DFT results

Compound & Symmetry & Method & Remark & Result & measured \\
\hline
BiLaBa$_{2}$O$_{6}$ & P2$_{1}$/c, No. 14 & r2SCAN & - & calculated band gap 2.7 eV & BiLaBa2O6 (phase not stated): optical gap 1.77 eV (powder, diffuse reflectance) \\
Zn$_{4}$PmLi$_{2}$ & I4/mmm, No. 139 & r2SCAN & - & volume 17 Å³ per atom & - \\
PbNa$_{2}$Cl$_{6}$ & P2$_{1}$/c, No. 14 & r2SCAN+rVV10 & - & mean voltage with Li down to 1.5 V 3.09 V; capacity for Li down to 1.5 V 230 mAh/g; change of volume with Li down to 1.5 V 11 % & - \\
Ru$_{2}$MoH$_{3}$ & P3m1, No. 156 & r2SCAN & - & shear modulus 155 GPa; Young's modulus 392 GPa & - \\
ordered ReTe$_{0.5}$Se$_{1.5}$ & P$\bar{1}$, No. 2 & r2SCAN+rVV10 & - & magnetic moment 0.0 μB per atom & - \\
Ta7Co4B7Te2 & Cm & r2SCAN+rVV10 & - & volume 13 Å³ per atom & - \\
NaNi3O6 & C2/m & r2SCAN+rVV10 & the magnetic order is undecided & largest atomic moment 0.80 μB; magnetisation 0.00 T; lead of parallel spins over the best other order -1 meV per magnetic atom & - \\
Re$_{2}$FeMnO$_{8}$ & P$\bar{1}$, No. 2 & HSE06 & - & band gap by HSE06 1.13 eV & - \\